First-principles data

triclinic C6H22F4N2Sn (P-1); rVV10 (remark: doubtful); hole mass (harmonic mean over directions): 5.640 m_e
monoclinic C4O6 (P21/c); r²SCAN+D3(BJ) (remark: doubtful); hole mass (harmonic mean over directions): 4.870 m_e
RbKH2S2O6 (P1), -1.5% uniaxial strain along [001]; r²SCAN (remark: doubtful); hole mass (harmonic mean over directions): 4.441 m_e
trigonal Be5Hg3S7Se (P3m1); GLLB-SC; hole mass (harmonic mean over directions): 0.737 m_e